Q: What does MS-PBEl give for SrCaPt6Ga4 [P6/mmm]?
A: The formation energy from the elements is -0.9 eV per atom.

Task: estimate the AM05 result for the (101) surface plane of scheelite-type LuVO4 [I41/a] (4.5 Å thick).
Answer: calculated bandgap energy 3.5 eV
In experiments on bulk LuVO4 (I41/amd), the band gap is 3.8 eV (single crystal).

Task: estimate the r2SCAN result for Mg2STe [I-42d] (remark: doubtful: it includes the strain energy of another functional's geometry).
Answer: formation energy from the elements -1.3 eV per atom

Q: What does rev-vdW-DF2 give for UCo5Si3 [P4/mmm]?
A: The density of states within about 0.4 eV of the Fermi energy is 1.472 states/eV per atom, the DOS spin polarization near EF is 29.35 % and the highest spin moment of any atom is 1.524 μB.

Task: estimate the r2SCAN result for an Al dopant on a Ga site (next to 2 P and 2 Sb) in In3Ga2P3Sb2 [Cm] (site fraction 1/6).
Answer: lattice constant a 13.99 Å, b 4.229 Å, cell length c 10.34 Å, mean distance between the dopant and its 4 nearest neighbours 2.520 Å and change in cell volume per atom 0.041 %

Q: What does SOGGA give for a Sb dopant on a Cu site (site 2 of 2) in BaCu3O4 [Cmmm] (site fraction 1/12)?
A: The calculated energy gap between occupied and unoccupied states is 0.000 eV.

Task: estimate the r2SCAN result for the (100) surface plane of HgC4N2H4Br2 [C2/m] (17.9 Å thick).
Answer: EA 3.8 eV

Task: estimate the MS2 result for a neutral vacancy on the Br sublattice in Ca2H3Br [P-3m1] (54-atom supercell).
Answer: M_tot per cell 1 μB and highest spin moment of any atom 0.039 μB

Task: estimate the r2SCAN result for the (101) surface of Zr2Ir [I4/mcm] (8.5 Å film).
Answer: work function 3.7 eV

Task: estimate the HSE06+D3(BJ) result for a Sb dopant on a Se site in TeOSe [P21/m] (site fraction 1/8) (remark: doubtful).
Answer: calculated largest gap near EF 0.836 eV

Task: estimate the WC result for Ba2ScBiO6 [R-3] (remark: doubtful).
Answer: calculated largest gap near EF 1.902 eV

Task: estimate the r2SCAN result for an In dopant on an Al site (next to 6 Al, 3 Co, 2 Ni and 3 Rh) in RhCoNiAl3 [P3m1] (dopant: In, 5.56%).
Answer: density of states within about 0.4 eV of the Fermi energy 0.301 states/eV per atom, DOS spin polarization near EF 24.61 % and highest spin moment of any atom 1.160 μB

Q: What does HSE06 give for a neutral vacancy on the Al sublattice in NiAl6 [R-3] (supercell size: 63 atoms, chemical potential limit: Ni-rich) (remark: doubtful: it includes the strain energy of another functional's geometry)?
A: The energy of formation is 0.5 eV.

Q: What does BEEF-vdW give for TaMo6 [R-3m]?
A: The calculated bandgap energy is 0.0 eV.

Q: What does optB88-vdW give for Ti6AlPb [P-3m1] (remark: doubtful: it includes the strain energy of another functional's geometry)?
A: The formation energy from the elements is -0.1 eV per atom.

Q: What does PBEsol give for the (001) surface plane of α-cristobalite SiO2 (10.6 Å thick)?
A: The EA is 4.4 eV.
As measured, SiO2 (phase not stated) has an electron affinity of 0.9 eV.